Compound, Symmetry, Functional, Result
Ba1 O11 P4, P2₁/c, r²SCAN, field gradient Vzz (Ba) 15.2 ×10²¹ V/m²; field gradient's asymmetry (Ba) 0.93; quadrupole coupling size (Ba) 86.9 MHz; highest NQR line (Ba) 49.4 MHz
Al1 Hg1 I1 O6, P-31c, r²SCAN, field gradient Vzz (Al) 0.67 ×10²¹ V/m²; field gradient's asymmetry (Al) 0.00; quadrupole coupling size (Al) 2.37 MHz; highest NQR line (Al) 0.710 MHz; field gradient Vzz (I) 2.69 ×10²¹ V/m²; field gradient's asymmetry (I) 0.00
Cs3Tl2Br5Cl2, I4/mmm, r²SCAN+rVV10, field gradient Vzz (Tl) 1.22 ×10²¹ V/m²; field gradient's asymmetry (Tl) 0.00; field gradient Vzz (Cl) 6.99 ×10²¹ V/m²; field gradient's asymmetry (Cl) 0.00; quadrupole coupling size (Cl) 13.8 MHz; highest NQR line (Cl) 6.90 MHz
anti-PbCl2-type dirubidium telluride, -, r²SCAN+rVV10, field gradient Vzz (Te) 1.88 ×10²¹ V/m²; field gradient's asymmetry (Te) 0.83
Ra2ScWO6, R-3m, r²SCAN+U, field gradient Vzz (Ra) -6.53 ×10²¹ V/m²; field gradient's asymmetry (Ra) 0.00; field gradient Vzz (Sc) -0.25 ×10²¹ V/m²; field gradient's asymmetry (Sc) 0.07; quadrupole coupling size (Sc) 1.31 MHz; highest NQR line (Sc) 0.281 MHz
Ba1 Sr17, C2/m, r²SCAN, field gradient Vzz (Ba) -4.06 ×10²¹ V/m²; field gradient's asymmetry (Ba) 0.01; quadrupole coupling size (Ba) 23.2 MHz; highest NQR line (Ba) 11.6 MHz
Cd1 Co2 F8 Sr1, Cmmm, r²SCAN+U, field gradient Vzz (Sr) 2.71 ×10²¹ V/m²; field gradient's asymmetry (Sr) 0.42; quadrupole coupling size (Sr) 20.0 MHz; highest NQR line (Sr) 3.28 MHz; field gradient Vzz (Cd) -1.84 ×10²¹ V/m²; field gradient's asymmetry (Cd) 0.13
TlCu2MnS4, I-42m, r²SCAN, field gradient Vzz (Mn) -1.43 ×10²¹ V/m²; field gradient's asymmetry (Mn) 0.00; quadrupole coupling size (Mn) 11.4 MHz; highest NQR line (Mn) 3.43 MHz; field gradient Vzz (S) 7.27 ×10²¹ V/m²; field gradient's asymmetry (S) 0.04
Rb2AgI3, Pnma, r²SCAN+rVV10, field gradient Vzz (Ag) -1.39 ×10²¹ V/m²; field gradient's asymmetry (Ag) 0.32
Al3 Ni1 Pd2, P4/mmm, r²SCAN, field gradient Vzz (Ni) -0.31 ×10²¹ V/m²; field gradient's asymmetry (Ni) 0.00; quadrupole coupling size (Ni) 1.20 MHz; highest NQR line (Ni) 0.598 MHz; field gradient Vzz (Pd) 1.20 ×10²¹ V/m²; field gradient's asymmetry (Pd) 0.00
C15H10ClNO2, P-1, r²SCAN+rVV10, field gradient Vzz (N) -7.63 ×10²¹ V/m²; field gradient's asymmetry (N) 0.15; quadrupole coupling size (N) 3.77 MHz; highest NQR line (N) 2.97 MHz; field gradient Vzz (Cl) 34.1 ×10²¹ V/m²; field gradient's asymmetry (Cl) 0.19
Ag1 Mg5 Y4, C2/m, r²SCAN, field gradient Vzz (Ag) 4.11 ×10²¹ V/m²; field gradient's asymmetry (Ag) 0.11
Cu1 Fe2 Y5, I4/mcm, r²SCAN, field gradient Vzz (Fe) 2.59 ×10²¹ V/m²; field gradient's asymmetry (Fe) 0.51; field gradient Vzz (Cu) -0.07 ×10²¹ V/m²; field gradient's asymmetry (Cu) 0.00; quadrupole coupling size (Cu) 0.383 MHz; highest NQR line (Cu) 0.192 MHz
C₁₂H₁₀AgN₃O₅, C2, r²SCAN+rVV10, field gradient Vzz (Ag) -17.6 ×10²¹ V/m²; field gradient's asymmetry (Ag) 0.72
Ca2 Ga1 Ni9, Cmmm, r²SCAN, field gradient Vzz (Ca) 2.79 ×10²¹ V/m²; field gradient's asymmetry (Ca) 0.27; quadrupole coupling size (Ca) 2.75 MHz; highest NQR line (Ca) 0.586 MHz; field gradient Vzz (Ga) 9.25 ×10²¹ V/m²; field gradient's asymmetry (Ga) 0.74
BaCm₂Si₂S₈, Cc, r²SCAN, field gradient Vzz (Ba) 5.96 ×10²¹ V/m²; field gradient's asymmetry (Ba) 0.45; quadrupole coupling size (Ba) 34.0 MHz; highest NQR line (Ba) 17.6 MHz
Cl6 H4 N1 Os1, P-1, r²SCAN+rVV10, field gradient Vzz (N) 0.139 ×10²¹ V/m²; field gradient's asymmetry (N) 0.16; quadrupole coupling size (N) 0.069 MHz; highest NQR line (N) 0.054 MHz
Ba2 P4 Sr1 Zn2, C2/m, r²SCAN+rVV10, field gradient Vzz (Ba) -1.24 ×10²¹ V/m²; field gradient's asymmetry (Ba) 0.63; quadrupole coupling size (Ba) 7.10 MHz; highest NQR line (Ba) 3.78 MHz; field gradient Vzz (Sr) -4.39 ×10²¹ V/m²; field gradient's asymmetry (Sr) 0.82
Ag1 Li1 Se2 Tl2, Ibam, r²SCAN+rVV10, field gradient Vzz (Ag) -0.81 ×10²¹ V/m²; field gradient's asymmetry (Ag) 0.79; field gradient Vzz (Se) 11.4 ×10²¹ V/m²; field gradient's asymmetry (Se) 0.83
Cu3 Sr1, Pmmn, r²SCAN, field gradient Vzz (Sr) -6.64 ×10²¹ V/m²; field gradient's asymmetry (Sr) 0.43; quadrupole coupling size (Sr) 48.9 MHz; highest NQR line (Sr) 8.03 MHz
Ca1 Ga2 Si2 Sr1, P6₃/mmc, r²SCAN, field gradient Vzz (Si) -1.39 ×10²¹ V/m²; field gradient's asymmetry (Si) 0.00
Ba1 S2 Se1, P-42₁m, r²SCAN+rVV10, field gradient Vzz (Ba) -1.50 ×10²¹ V/m²; field gradient's asymmetry (Ba) 0.00; quadrupole coupling size (Ba) 8.54 MHz; highest NQR line (Ba) 4.27 MHz; field gradient Vzz (Se) -58.7 ×10²¹ V/m²; field gradient's asymmetry (Se) 0.41
Cu1 Sb2 Zn1, Amm2, r²SCAN, field gradient Vzz (Cu) 1.76 ×10²¹ V/m²; field gradient's asymmetry (Cu) 0.92; quadrupole coupling size (Cu) 9.38 MHz; highest NQR line (Cu) 5.31 MHz; field gradient Vzz (Zn) 4.91 ×10²¹ V/m²; field gradient's asymmetry (Zn) 0.34
Y2CuIn3, P3m1, r²SCAN, field gradient Vzz (Cu) 0.74 ×10²¹ V/m²; field gradient's asymmetry (Cu) 0.00; quadrupole coupling size (Cu) 3.95 MHz; highest NQR line (Cu) 1.97 MHz